La3ZnO6 (Cmc21), Ga substituting for Zn, 1 in 4 by HSE06 hybrid DFT => density of states within about 0.4 eV of the Fermi level 0.447 states/eV per atom
Zn<sub>3</sub>Cd<sub>2</sub>Se<sub>2</sub>Te<sub>3</sub> (Cm) by HSE06 hybrid DFT => calculated band gap 1.13 eV
intermetallic PtCu<sub>6</sub> (R-3), neutral O<sub>i</sub> defect, periodic cell with 28 atoms by r2SCAN meta-GGA => largest shift of a host atom 0.170 Å
intermetallic Mn<sub>4</sub>VFeAl<sub>2</sub> (P4/mmm) by DFT (PBEsol) (remark: doubtful) => density of states within about 0.4 eV of the Fermi level 0.893 states/eV per atom, spin polarisation near the Fermi level -29.15 %, largest spin moment on one atom 1.442 μB
iridium boride IrB<sub>3</sub> (P-6m2) by r2SCAN meta-GGA => energy of formation 0.00 eV/atom
magnesium carbide MgC<sub>2</sub> (P4<sub>2</sub>/mnm), Be<sub>C</sub> defect, 1 out of 32 by DD-r²SCANH => calculated widest gap near the Fermi level 3.417 eV, calculated gap between filled and empty levels 3.417 eV
intermetallic HfTiMoCo (F-43m), neutral Mo<sub>Hf</sub> defect, 32-atom supercell, elemental reference states by PET-OMat-S (machine-learned potential) => defect formation energy 0.26 eV
4H-Ag (P6<sub>3</sub>/mmc), (11-20) surface, 4.3 Å thick by r2SCAN meta-GGA => calculated band gap 0.00 eV; vs experimental value: bulk Ag (Fm-3m): band gap = 0 eV (a metal, no gap)
intermetallic BaAgBi (P-6m2), neutral Kr<sub>i</sub> defect, 24-atom supercell, elemental reference states by OFR2 (remark: doubtful: it includes the strain energy of another functional's geometry) => defect formation energy 2.04 eV
manganese boride Mn<sub>2</sub>B (I4/mcm) by DFT (PBEsol) => density of states within about 0.2 eV of the Fermi level 0.790 states/eV per atom
intermetallic Nb<sub>2</sub>MoGa<sub>2</sub> (P4/mbm), (1 0 0) surface, 13.5 Å thick by DFT (PBEsol) => density of states within about 0.2 eV of the Fermi level 0.652 states/eV per atom
intermetallic Fe<sub>5</sub>Co<sub>2</sub> (R-3m) by PBEsol+DMFT => largest lasting moment of a d shell in the paramagnet 2.131 μB, largest instantaneous moment of a d shell 2.517 μB
HgCd<sub>4</sub>S<sub>3</sub>Te<sub>2</sub> (Cm), neutral V<sub>Cd</sub> defect (next to 3 S and 1 Te), periodic cell with 30 atoms by r²SCAN+D4 (remark: doubtful: the moment doesn't fit the electron count, so bands are partly filled on this k-mesh) => calculated widest gap near the Fermi level 0.581 eV, calculated gap between filled and empty levels 0.000 eV
intermetallic ZrNiAl (P-62m), Sc<sub>Zr</sub> defect, 1 out of 9 by DFT (PBEsol) => substitution energy -0.03 eV
Mo<sub>3</sub>TaSe<sub>7</sub>Te (P1), As<sub>Se</sub> defect (site 1 of 7), 1 out of 14 by optB88-vdW (remark: doubtful: it includes the strain energy of another functional's geometry) => substitution energy 1.40 eV
In<sub>4</sub>N<sub>3</sub>P (P3m1) by r2SCAN meta-GGA => density of states within about 0.4 eV of the Fermi level 0.072 states/eV per atom
Mn3Co4Ga (I4/mmm), (100) surface, 7.9 Å film by r²SCAN+rVV10 => calculated band gap 0.00 eV
hafnium titanium nitride Hf<sub>3</sub>TiN<sub>4</sub> (P4/mmm) by HSE06 hybrid DFT => density of states within about 0.4 eV of the Fermi level 0.302 states/eV per atom
LaFI<sub>2</sub> (P6<sub>3</sub>/mmc), nanosheet, number of layers: 2 by r²SCAN+D3(BJ) => electron affinity 3.69 eV
intermetallic Ca<sub>2</sub>MgGa<sub>3</sub>Al<sub>4</sub> (P-4m2), neutral Mg<sub>Ca</sub> defect, periodic cell with 30 atoms by DFT (PBEsol) => density of states within about 0.4 eV of the Fermi level 0.313 states/eV per atom
intermetallic Zr<sub>2</sub>MnRh (P4/mmm), (1 1 0) surface, 11.3 Å thick by HISS (remark: doubtful: the run may have ended in a false, metastable or unconverged electronic or spin state) => net moment 0.29 μB/atom
intermetallic TaNi<sub>5</sub> (Cmmm), (1 0 0) surface, 9.0 Å thick by vdW-DF3-opt1 => work function 4.83 eV
intermetallic Pt<sub>8</sub>In (I4/mmm), (1 0 0) surface, 16.8 Å thick by DFT (PBEsol) => calculated band gap 0.00 eV
hafnium titanium tin sulfide Hf<sub>2</sub>Ti<sub>2</sub>SnS<sub>10</sub>, As<sub>S</sub> defect (next to 1 Sn and 2 Ti) in a sheet, 1 out of 30 by PET-MAD-S 1.6 (machine-learned potential) => substitution energy 2.42 eV